Calculated properties

VCd₃ (space group Pm3̄m, No. 221) (-1.5% uniaxial strain along [110], other dimensions held) was studied in PBEsol+SOC (remark: not the ground state; doubtful: the run may have ended in a false, metastable or unconverged electronic or spin state), where its N(E) within ~0.2 eV of EF equals 1.026 states/eV per atom, its maximum local spin moment equals 1.338 μ_B and its maximum on-site orbital magnetic moment (absolute value) equals 0.059 μ_B.

RuFe₂ZnC (space group P4/mmm, No. 123) (+3.6% uniaxial strain along [001]) was studied in HSE06 hybrid DFT (remark: doubtful), where its N(E) within ~0.2 eV of EF equals 0.243 states/eV per atom, its spin polarization P close to the Fermi level equals -13.40 % and its maximum local spin moment equals 2.700 μ_B.

Within HSE12, BiTe (space group Fm3̄m, No. 225) (remark: doubtful) is found to have a N(E) within ~0.2 eV of EF of 0.767 states/eV per atom.

Within HSE06 hybrid DFT, Pd₄Ag₃Al (space group I4/mmm, No. 139) (on the lattice of Pd4Zn3Al) is found to have a N(E) within ~0.2 eV of EF of 0.249 states/eV per atom.

Within GGA-PBEsol, FeCo₅Au₂N₂ (space group I4/mmm, No. 139) is found to have a N(E) within ~0.2 eV of EF of 0.923 states/eV per atom, a spin polarization P close to the Fermi level of -66.03 % and a maximum local spin moment of 2.406 μ_B.

Fe₆NO (space group R3̄, No. 148) was studied in r2SCAN meta-GGA, where its N(E) within ~0.2 eV of EF equals 0.525 states/eV per atom, its spin polarization P close to the Fermi level equals -50.89 % and its maximum local spin moment equals 2.924 μ_B.

CrIr₃ (space group Pm3̄m, No. 221) (+2.25% shear strain between [110] and [001]) was studied in GGA-PBEsol, where its N(E) within ~0.2 eV of EF equals 0.709 states/eV per atom, its avg. Fermi velocity vF equals 5.753 10⁵ m/s, its spin polarization P close to the Fermi level equals 39.17 %, its maximum local spin moment equals 1.502 μ_B, its strain energy equals 6.265 meV/atom and its shearing stress (τ) equals 6.647 GPa.

Within r²SCAN+rVV10, TaW₄Mo₄ (space group I4/mmm, No. 139) is found to have a N(E) within ~0.2 eV of EF of 0.442 states/eV per atom.

V7Rh (space group Im-3m) was studied in BEEF-vdW, where its N(E) within ~0.2 eV of EF equals 1.302 states/eV per atom, its Hill shear modulus equals 42.92 GPa, its E_Hill equals 120.1 GPa, its elastic tensor component C11 equals 309.6 GPa, its elastic tensor component C12 equals 142.8 GPa and its elastic tensor component C44 equals 26.57 GPa.

Hf₃SSeTe₄ (space group P3m1, No. 156) (+1.6% biaxial strain in the (0001) plane) was studied in rev-vdW-DF2, where its N(E) within ~0.2 eV of EF equals 0.215 states/eV per atom, its strain energy equals 3.610 meV/atom and its average in-plane stress (tensile positive) equals 1.344 GPa.

Within DFT-LDA, Ti₆CSe₂ (space group C2/m, No. 12) (-2.4% biaxial strain in the (001) plane) is found to have a N(E) within ~0.2 eV of EF of 0.678 states/eV per atom.

Within DFT-LDA, Si2Te3 (space group P-31m) (+2.25% shear strain between [1-100] and [11-20]) is found to have a N(E) within ~0.2 eV of EF of 0.372 states/eV per atom.